Simulation summary

Crystal  Space group  Functional  Result
YCo2Zn4  I4/mmm  r²SCAN with spin–orbit coupling  Co orbital magnetic moment (spin quantization axis along [110]) 0.088 Bohr magnetons; Co orbital magnetic moment (spin quantization axis along [1 −1 0]) 0.081 Bohr magnetons
CeLu3Ru3  R3m  r2SCAN meta-GGA  average Bader volume of Ce 20.3 Å^3; average Bader volume of Lu 16.2 Å^3; average Bader volume of Ru 25.3 Å^3
Ta2VRu  P4/mmm  r2SCAN meta-GGA  Ta 5d electron count per atom (filled states) 3.9; occupied Ta 5d band centre relative to E_F -2.53 eV; V 3d electron count per atom (filled states) 4.0; occupied V 3d band centre relative to E_F -1.36 eV; Ru 4d electron count per atom (filled states) 7.2; occupied Ru 4d band centre relative to E_F -3.36 eV
Mg4P6N12Se  I-43m  r2SCAN meta-GGA  zz component of the N electric-field-gradient tensor in its principal axis system 5.71 ×10²¹ V/m²; quadrupole asymmetry parameter for nitrogen 0.61; absolute value of eQV_zz/h at the nitrogen nucleus 2.82 MHz; highest N NQR frequency 2.55 MHz; zz component of the Se electric-field-gradient tensor in its principal axis system 0.00 ×10²¹ V/m²
LaScPt2Al  I-4m2  r2SCAN meta-GGA  mean Bader charge on lanthanum atoms 1.61 e; mean Bader charge on scandium atoms 1.55 e; mean Bader charge on platinum atoms -2.32 e; mean Bader charge on aluminum atoms 1.49 e
LaSc2Ag2Sn2  R-3m  r2SCAN meta-GGA  average Bader volume of La 26.4 Å^3; average Bader volume of Sc 12.8 Å^3; average Bader volume of Ag 24.3 Å^3; average Bader volume of Sn 33.8 Å^3
Li4Ge  P2_13  r2SCAN meta-GGA  convex hull distance ΔE_hull 3 meV atom⁻¹; E_coh per atom 2.37 eV per atom; density 2.06 g/cm³
Bi2MgZrO6  R3  r²SCAN shifted to the HSE06 gap with spin–orbit coupling  real part of the refractive index at 589 nm with the electric field perpendicular to c 2.44; refractive index along the c axis at 589 nm 2.35
NaAmPO4  P3m1  r²SCAN shifted to the HSE06 gap  long-wavelength index of refraction 1.83; high-frequency dielectric constant 3.34; real refractive index (589 nm) 1.89; birefringence Δn at long wavelengths 0.031; birefringence value (Δn) at λ = 589 nm 0.029; absorption threshold for vertical transitions at α = 1 μm⁻¹ 3.30 eV
Rb2SrZn2S4  C2/m  r²SCAN+rVV10  energy separation between the two highest valence bands 0.11 eV
Ca2TeO5  C2/c  r²SCAN with spin–orbit coupling  spin splitting ΔE_VB 0.00 meV; spin-splitting parameter α of the valence band 0.00 eV Å; conduction-band spin splitting 0.00 meV; conduction-band spin-splitting coefficient α 0.00 eV Å
Fr2RbNbF6  Fm-3m  r2SCAN meta-GGA  computed bandgap energy 0.8 eV